First-principles data

We ran DFT (PBE) on a sheet of WS2 and found that its electron affinity (EA) is 3.9 eV.
When a 2D sheet of Ga5InTe6 (+1.2% biaxial strain in its plane) is calculated with DFT-LDA, the electron affinity (EA) is 3.7 eV.
We ran vdW-DF2 on a sheet of CdI2 (+2% biaxial strain in its plane) and found that its electron affinity (EA) is 4.6 eV.
When a sheet of MgSnS2 (+4% uniaxial strain along a shortest lattice vector) is calculated with DFT-LDA (remark: doubtful), the electron affinity (EA) is 4.8 eV.
We ran PBE+D3 on a 2D sheet of SnO (tin(II) oxide) (-0.8% biaxial strain in its plane) and found that its electron affinity (EA) is 2.9 eV.
We ran PBE0@PBE on a sheet of Al2SeS (remark: doubtful) and found that its electron affinity (EA) is 3.4 eV.
When a 2D sheet of MoSSe is calculated with HSE06 hybrid DFT (remark: doubtful), the electron affinity (EA) is 4.4 eV.
We ran HSE06@PBE on a sheet of In8Te2Se5S (-1.5% uniaxial strain in its plane, at right angles to a shortest lattice vector) and found that its electron affinity (EA) is 3.9 eV.
We ran DFT (PBE) on a 2D sheet of InBiSe3 and found that its electron affinity (EA) is 5.1 eV.
When a 2D sheet of GaTe (gallium monotelluride) (+3% biaxial strain in its plane) is calculated with HSE06@PBE, the electron affinity (EA) is 3.7 eV.
When a 2D sheet of Ge2Bi3SbTe8 (+1.5% biaxial strain in its plane) is calculated with DFT (PBEsol), the electron affinity (EA) is 4.5 eV.
We ran r2SCAN meta-GGA on a 2D sheet of MnSb2Se2Te2 and found that its electron affinity (EA) is 4.4 eV.
When a 2D sheet of WPCl (+2% biaxial strain in its plane) is calculated with DFT (PBEsol) (remark: doubtful), the electron affinity (EA) is 5.5 eV.
We ran r2SCAN+D3(BJ) on a 2D sheet of Bi2Te2Se (+0.8% biaxial strain in its plane) and found that its electron affinity (EA) is 4.6 eV.
We ran DFT-LDA on a 2D sheet of TiSSe (on the lattice of ZrSSe) and found that its electron affinity (EA) is 5.8 eV.
We ran WC on a 2D sheet of ZrSSe and found that its electron affinity (EA) is 5.2 eV.
We ran WC on a sheet of Sc2Ge2S5 and found that its electron affinity (EA) is 5.1 eV.
We ran DFT-LDA on a 2D sheet of ordered Bi2S1.5Te1.5 (+3% uniaxial strain in its plane, at right angles to a shortest lattice vector, other dimensions held) (remark: doubtful) and found that its electron affinity (EA) is 4.8 eV.
When a 2D sheet of Sc2SeTe2 is calculated with DFT (PBEsol), the electron affinity (EA) is 5.1 eV.
When a 2D sheet of LuYCl6 (+1.5% biaxial strain in its plane) is calculated with HSE06@PBE, the electron affinity (EA) is 2.5 eV.
When a 2D sheet of SnS2 (stannic sulfide) is calculated with HSE06 hybrid DFT, the electron affinity (EA) is 4.9 eV.
We ran LAK on a 2D sheet of ZrMo2O8 (zirconium(IV) molybdate) (+2% biaxial strain in its plane) and found that its electron affinity (EA) is 5.4 eV.
When a sheet of BiSb3S6 is calculated with AM05, the electron affinity (EA) is 5.1 eV.
When a 2D sheet of GeBiSbTe4 (+3% uniaxial strain along a shortest lattice vector) is calculated with DFT-LDA (remark: doubtful), the electron affinity (EA) is 4.4 eV.
When a 2D sheet of CuAlTe2 (copper aluminium ditelluride) (+6% uniaxial strain in its plane, at right angles to a shortest lattice vector, other dimensions held) is calculated with PW91, the electron affinity (EA) is 4.2 eV.
We ran DFT (PBE) on a sheet of MoS2 and found that its electron affinity (EA) is 4.2 eV.
When a 2D sheet of GaAs (gallium monoarsenide) is calculated with r2SCAN+D4, the electron affinity (EA) is 4.7 eV.
When a sheet of MoWTe4 is calculated with DFT (PBEsol), the electron affinity (EA) is 3.7 eV.
We ran HSE06 hybrid DFT on a 2D sheet of ordered WTe1.5S0.5 (+3% biaxial strain in its plane) (remark: doubtful) and found that its electron affinity (EA) is 4.0 eV.
We ran HSE06 hybrid DFT on a 2D sheet of GeS (germanium(II) sulfide) and found that its electron affinity (EA) is 2.9 eV.
When a 2D sheet of ordered W0.5Mo0.5Se2 is calculated with rSCAN, the electron affinity (EA) is 3.8 eV.
When a 2D sheet of PtSnSe4 is calculated with DFT (PBEsol), the electron affinity (EA) is 4.7 eV.